First-principles data

Calculations on ZnHgTe2 (space group P-4m2) with r2SCAN meta-GGA (remark: without LO-TO splitting) yield a highest zone-center phonon frequency of 166 cm⁻¹.
With HSE06 hybrid DFT, we obtain for ZrCr5Ga2 (space group P-4m2) (remark: without LO-TO splitting) a highest zone-center phonon frequency of 365 cm⁻¹.